DFT results

r2SCAN predicts that In on Si's site with added H near the interface of pseudomorphic Si0.75Ge0.25 on Si(001) (3.4 Å into the Si from interface 1) (remark: one site in one model; not checked against measurements) has a binding energy (positive if bound) relative to interstitial H 6.8 Å into the Si (Fermi level at the VBM of Si0.75Ge0.25) of 0.96 eV, a binding energy (positive if bound) relative to interstitial H 6.8 Å into the Si (Fermi level at mid-gap of Si0.75Ge0.25) of 0.96 eV and a binding energy (positive if bound) relative to interstitial H 6.8 Å into the Si (Fermi level at the CBM of Si0.75Ge0.25) of 0.42 eV.